r2SCAN with HSE06 band edges predicts that a mercury monovacancy in Mg2HgS3 in Fdd2, #43 (remark: further charges may be stable) has a transition level above valence band (+4/+2) of 0.23 eV, a transition level below conduction band (+4/+2) of 2.52 eV, a transition level above valence band (-1/-2) of 1.61 eV and a transition level below conduction band (-1/-2) of 1.14 eV.
r2SCAN gives Yb2MgSi2 (201) in P4/mbm, #127 (outermost layer Si, subsurface Yb) a surface energy of 1.1 J/m².
HSE06 gives Rb2Ag(SCN)3 (110) in P2_1/c, #14 (outermost layer Rb, subsurface N and N, from the bulk band edges) an electron affinity of 1.3 eV.
r2SCAN with HSE06 band edges predicts that O vacancy in CaAl2O(BO3)2 in R-3c (site 6a at 0 0 0.25, in the growth that favours it most) (remark: further charges may be stable) has a formation energy with Fermi level in mid gap of 1.51 eV.
r2SCAN predicts that Sr4MgZn (101) in P4/mmm, #123 (outermost layer Sr, subsurface Sr and MgZn) has a surface energy of 0.6 J/m².
HSE06 gives the (011) surface of Ba2ZnAs2 in Ibam (ending in As over Ba, from the bulk band edges) an ionization potential of 3.7 eV.
r2SCAN predicts that Fe2CoGa (100) in F-43m, #216 (outermost layer FeCo, subsurface FeGa and, on the other side, outermost layer FeGa, subsurface FeCo) has a mean surface energy of 2.16 J/m² and a mean tensile surface stress averaged over directions of 2.9 N/m.
r2SCAN with HSE06 band edges predicts that an oxygen monovacancy in Li6Ho(BO3)3 in P2_1/c, #14 (Wyckoff site 4e at 0.41, 0.55, 0.32, growth conditions giving the lowest defect formation energy) has a formation energy with Fermi level at valence band top (charge +2) of -4.51 eV, a formation energy with Fermi level at valence band top (charge +1) of -1.49 eV, a formation energy with Fermi level at valence band top (charge 0) of 1.89 eV, a formation energy with Fermi level at valence band top (charge -1) of 8.01 eV and a formation energy with Fermi level at valence band top (charge -2) of 14.59 eV.
r2SCAN predicts that Ag2PdF4 (213) in I4/mmm, #139 (outermost layer F (out of AgF2), subsurface AgF (out of AgF2) and Pd, from the bulk band edges) has an electron affinity of 4.7 eV.
r2SCAN+rVV10 with HSE06 band edges predicts that a lithium dopant on a magnesium site in Mg3ZnSe4 in P-43m, #215 (defect formation energy minimized over growth conditions) (remark: further charges may be stable) has a formation energy with Fermi level at valence band top (charge +1) of 1.25 eV, a formation energy with Fermi level at valence band top (charge 0) of 0.99 eV and a formation energy with Fermi level at valence band top (charge -1) of 1.88 eV.
r2SCAN+rVV10 gives the (100) surface of NbCl4 in C2/m (ending in Cl over Cl and 2 Cl) a tensile surface stress averaged over directions of 0.0 N/m.
r2SCAN with HSE06 band edges predicts that Mg on Y's site in CaY2S4 in Pnma (site 4c at 0.39 0.25 0.92) (remark: further charges may be stable) has a zero phonon line (electron capture at charge 0) of 2.14 eV, a relaxation energy (electron capture at charge 0) of 0.82 eV, a mean phonon energy (electron capture at charge 0) of 27 meV, a lower bound on the Huang Rhys factor (electron capture at charge 0) of 29.9, a classical barrier to nonradiative capture (electron capture at charge 0) of 0.53 eV and an emission peak if radiative (electron capture at charge 0) of 1.31 eV.